Pd2Au4In3, thin film exposing the (001) face, about 8 Å thick (on the ordered crystal's own axes), with Ag for the outermost In; r2SCAN; work function φ 4.71 eV
ScPd (Pm-3m), Ag substituting for Pd, 3.12% Ag; PBEsol; DOS within ~0.4 eV of E_F 0.729 states/eV per atom
Ta2Pd9Te (P4/mmm), Nb substituting for Ta, 1 in 4; r2SCAN+D3(BJ); DOS within ~0.4 eV of E_F 0.457 states/eV per atom
PdNi (C2/m), (001) surface, 8.6 Å film; r2SCAN; DOS within ~0.2 eV of E_F 0.853 states/eV per atom; electron spin polarization in an energy window around E_F -68.43 %; highest spin magnetic moment among all atomic sites 0.978 μB
MgHfFe4 (F-43m), neutral Hf vacancy (V(Hf)), 24-atom cell; PBEsol; mean radial displacement of the defect's first coordination shell (positive outward) -0.023 Å; maximum atomic displacement in the host lattice 0.181 Å
MoCoGa (F-43m), (110) surface, 9.8 Å film; mBEEF; work function φ 4.49 eV
LuPdAl (P31m), Ag on the Pd site (Ag(Pd)) (6-fold site), 1 in 9; rev-vdW-DF2; DOS within ~0.4 eV of E_F 0.597 states/eV per atom
ZnSi2O5 (Cmcm), (001)-oriented surface, 9.7 Å film; rigid-ion Morse (force field); specific surface energy 1.07 J/m^2